Computed values

crystal	space group	case	functional	remark	substitution energy E_sub [eV]
Zr5NiSb3	P63/mcm	Co substituting for Ni, 1 in 4	DFT (PBEsol)	-	0.43
trigonal ZrScSi	#157	germanium-for-silicon substitution (Ge(Si)) (next to 6 Sc and 3 Zr), 1 in 18	DFT (PBEsol)	-	-0.09
K2NiF4-type calcium orthosilicate	-	magnesium-for-calcium substitution (Mg(Ca)), 1 in 10	OFR2	-	2.01
In7GaSe5S3	-	Ge substituting for In (site 1 of 7) in a sheet, 1 in 14	PET-OMat-S+D3(BJ) (machine-learned potential)	-	0.92
monoclinic ordered SrHf0.5Ti0.5O3	#12	vanadium-for-titanium substitution, 1 in 4	HSE06 hybrid DFT	-	1.99
tetragonal BiZnSrF	#129	germanium-for-bismuth substitution (Ge(Bi)), 1 in 8	SG4	-	-0.16
Lu3TlC	Pm-3m	Cl substituting for C, 1 in 8	DFT (PBEsol)	-	-0.38
trigonal SnZrS2Se2	#164	aluminum-for-tin substitution (Al(Sn)), 1 in 4	vdW-DF-cx	doubtful: it includes the strain energy of another functional's geometry	-0.93